Computed values

| compound | system | method | remark | isotropic component of the aluminum-27 hyperfine interaction [MHz] | ²⁷Al anisotropic hyperfine constant b (A∥ = a + 2b) [MHz] |
|---|---|---|---|---|---|
| α-aluminum oxide | carbon in an interstitial position (C_i), charge +1, spin 1/2, about C1 symmetry, nucleus: Al with 5 O at 1.80 to 2.06 Å and 1 C at 1.86 Å, 1.86 Å from the atom with the most spin | r²SCAN on HSE06 geometries | this charge is never the stable one; the isotropic part lacks core polarization | -30.9 | 2.75 |
| 2H-aluminum nitride | phosphorus substituting for aluminum (P_Al), charge -3, spin 1/2, about C1 symmetry, nucleus: Al with 4 N at 1.85 to 1.90 Å, 4.67 Å from the atom with the most spin | r²SCAN on HSE06 geometries | this charge is never the stable one; the isotropic part lacks core polarization | 13.0 | 1.19 |